Calculated properties

crystal & symmetry & system & theory & remark & pair binding energy (positive when binding is favorable) [eV] \\
\hline
Cu & Fm-3m & Zr-N pair (Zr on Cu's site and interstitial N), 108-site supercell, 1.99 Å apart, sharing 4 host neighbours, N beside 5 Cu & RPBE on rescaled r2SCAN geometries & not checked against measurements & 1.177 \\